Calculated properties

Calculations on N diffusion along the (11-23)[1-100] symmetric tilt grain boundary in hcp Ru with r2SCAN (remark: this method missed its lab check) yield an activation energy for diffusion along [11̄00] (including any defect formation energy) of 0.81 eV, an activation energy for diffusion along [112̄2̄] (including any defect formation energy) of 0.94 eV, a minimum activation energy over directions, referenced to bulk diffusion of -0.20 eV and an activation energy of the triple product sδD_gb minus that of bulk diffusion (easiest direction) of -1.74 eV.
Calculations on a surface Ga atom (bonded to 3 N, and to O of the adsorbate; 0.1 Å below the adsorbate-free surface's top heavy atom; one of 2 alike) beside reacted H2O2 (split into HO2 (on Ga) and H (on N)) on bare GaN(101̄0) surface (surface concentration Γ = 1.01 nm⁻²) with PBEsol ΔSCF on r²SCAN+rVV10 geometries (remark: its lab check passed, but had no case like this; its calibration, in a metal, may not carry over; other products may be lower) yield a Ga 2p3/2 core ionization energy (relative to the vacuum level of the surface with no adsorbate, calibrated using one experimental peak) of 1121.85 eV.
Calculations on the ligand transfer F* + SiFCl3 → Cl* + SiF2Cl2, which hands Cl to a top Zn atom (originally bonded to 4 F and 1 O) on fluorinated (101̄0)-oriented wurtzite ZnO, fluorine areal density 11.9×10¹⁴ cm⁻² (in-plane supercell area: 1.34 nm2) with ωB97M-V//r²SCAN+rVV10 (remark: r2SCAN+rVV10 missed its lab check on barriers; the surface is metastable, as it has a lower form) yield an activation energy from the adsorbed state of 0.44 eV, a relative energy of the transition state, with the separated reactants as zero of -0.08 eV, an energy barrier of the back reaction from the adsorbed products of 1.49 eV and an overall activation barrier including product desorption (maximum energy increase from any state to a subsequent one) of 0.50 eV.
Calculations on a Cl atom (bonded to W) of intact adsorbed WCl6 on bare NiAl(110) surface (surface concentration Γ = 1.08 nm⁻²) with r²SCAN ΔSCF on r²SCAN+rVV10 geometries (remark: not checked against measurements; partly dissociated, with a bond stretched by over 18%; may be in another magnetic state; at best metastable, as a reacted form is lower; a charge-transfer final state, so the main line may lie higher) yield a BE(Cl 2p3/2) + Φ(adsorbate-free surface) − BE(Cl 2p3/2, Cl bonded to W in WCl₆ gas) of -3.45 eV and a Cl 2p3/2 BE shift due to final-state effects, referenced to Cl bound to W in WCl₆ vapor (WF of the adsorbate-free surface added to the BE) of -1.97 eV.
Calculations on S at the W Σ3 (111) symmetric tilt GB with [11̄0] tilt axis (bcc) (solute coverage of one atom per 0.70 nm²) with PBEsol (remark: only its sign in r2SCAN was checked against measurements) yield a Rice-Wang change in work of separation per solute atom, solute at its most stable site on either fracture surface (negative if embrittling) of -1.91 eV.
With DD-RSH-CAM, we obtain for Sb on S's site in Ge4SeS3 (space group P-1) (an ordered alloy, on the 2i site with 3 Ge neighbours at a mean 2.44 Å) (remark: may be too deep; a charge may not be stable; this method missed its lab check on levels) a full width at half maximum of the emission band at 300 K for electron capture at charge 0 of 0.26 eV.
With PBEsol ΔSCF on r²SCAN+rVV10 geometries, we obtain for a C atom (bonded to 3 H and O) of intact adsorbed Hf(MeCp)2Me(OMe) on ZrO₂(1̄11) (monoclinic, hydroxylated, bridging OH at 4.5 nm⁻²) (surface concentration Γ = 0.75 nm⁻²) (remark: not checked against measurements) a core-level C 1s binding-energy shift (relative to C bonded to 3 H and O in gaseous Hf(MeCp)2Me(OMe)) of -1.06 eV.
Calculations on a Zn atom (bonded to 4 O; to 5 O without the defect; 2.03 Å from the defect) at an O vacancy (charge +2; the missing O was bonded to 2 In, 1 Ga and 1 Zn; nearest metals Zn at 2.0 Å, Ga at 2.5 Å, In at 2.6 Å, In at 2.7 Å and Ga at 2.8 Å) in a-In–Ga–Zn–O with cation ratio In:Ga:Zn = 2:1:2 with r2SCAN (remark: such values missed their lab check; a learned potential made the glass; the sign means little, as η is near 1) yield a zinc-67 quadrupolar coupling C_Q of 21.3 MHz and a η (EFG) of 0.90.